Computed values

The (H<sub>i</sub> + V<sub>Zr</sub>) complex in zirconium disilicide (Cmcm, No. 63) was studied in PBEsol (remark: not checked against measurements), where its formation energy relative to the most stable H site in the extreme Zr-rich limit, where a native defect has zero formation energy equals 4.24 eV, its formation energy relative to the most stable H site in the extreme Si-rich limit, where a native defect has zero formation energy equals 0.00 eV and its defect formation energy relative to the lowest-energy H site, with chemical potentials halfway between their extremes equals 1.50 eV.